First-principles data

* OsIr3Pt4Si4 (P-43m): OFR2 energy of formation -0.6 eV/atom
* Mg2SnSe4 (I4/mmm, No. 139): r2SCAN+rVV10 energy of formation -0.9 eV/atom
* Nb2RePtB5 (P-3m1, No. 164): DFT (r2SCAN) energy of formation -0.5 eV/atom
* CsSi3BP4 (C2/m, No. 12): vdW-DF-cx energy of formation -0.3 eV/atom
* ScIn3Se6 (R3, No. 146): r2SCAN+rVV10 energy of formation -1.0 eV/atom
* cubic inverse perovskite Ca3SiO: DFT (PBEsol) energy of formation -1.5 eV/atom
* ZrTa3N6 (P1, No. 1): DFT (r2SCAN) energy of formation -1.3 eV/atom
* LiCaGaN2 (P21/c, No. 14): r2SCAN+rVV10 energy of formation -0.9 eV/atom
* Re23OsAl24Si24 (Amm2, No. 38): DFT (r2SCAN) energy of formation -0.5 eV/atom
* chalcopyrite cadmium silicon arsenide: r2SCAN+rVV10 energy of formation -0.2 eV/atom; vs experiment: formation enthalpy -74.5 kJ/mol
* Rb2HfSI4 (P4/mmm, No. 123): r2SCAN+rVV10 energy of formation -1.5 eV/atom
* Tm2YSiO5N (Cc, No. 9): DFT (r2SCAN) energy of formation -3.4 eV/atom
* C15 CaPt2: DFT (r2SCAN) energy of formation -1.0 eV/atom
* YbGe2As2 (R-3m, No. 166): r2SCAN+D4 energy of formation -0.5 eV/atom
* Li4Ag5CuCd4In10S24 (P1, No. 1): r2SCAN+rVV10 energy of formation -0.8 eV/atom
* In2W2N3 (P-6m2, No. 187): r2SCAN+rVV10 energy of formation -0.4 eV/atom
* CsLiMnAs2 (I-4m2, No. 119): DFT (r2SCAN) energy of formation -0.6 eV/atom
* SrCaHf2O6 (R3, No. 146): r2SCAN+rVV10 energy of formation -3.7 eV/atom
* Ni6OF10 (P-1, No. 2): r2SCAN+U energy of formation -2.1 eV/atom
* TiNb4S4 (P-1, No. 2): DFT (r2SCAN) energy of formation -1.1 eV/atom
* NdTaO4 (I-4): DFT (r2SCAN) energy of formation -3.4 eV/atom
* Ca6C9H9Br10Cl2 (P-3, No. 147): DFT (r2SCAN) energy of formation -1.2 eV/atom
* Co8OsO4(SO4)7 (Pm, No. 6): r2SCAN+U energy of formation -1.5 eV/atom
* KBa2VO5 (I4/mcm): DFT (r2SCAN) energy of formation -2.8 eV/atom